First-principles data

1. Ga2ZnRh4Cr (P4/mmm, No. 123): DFT (r2SCAN) plasma frequency 2.18 eV, rms Fermi velocity 1.83 ×10⁵ m/s, resistivity times mean free path 24.3 ×10⁻¹⁶ Ω m², lowest plasma frequency 2.15 eV, highest plasma frequency 2.20 eV, resistivity times mean free path along best axis 22.0 ×10⁻¹⁶ Ω m²
2. Pt2CuGe (Cmcm): DFT (r2SCAN) nearest neighbours (Pt–Ge) 2.51 Å, nearest neighbours (Pt–Cu) 2.64 Å
3. C7H8O (P2_1, No. 4): r2SCAN+rVV10 energy above hull 156 meV/atom, cohesive energy 4.88 eV/atom, density 1.27 g/cm³
4. Sn3GaIr2Sr2 (Cm, No. 8): DFT (r2SCAN) shear modulus 34.5 GPa, Young's modulus 88.4 GPa, Poisson ratio 0.28, density 8.65 g/cm³, hydrostatic bulk modulus 63.4 GPa, universal anisotropy index 0.93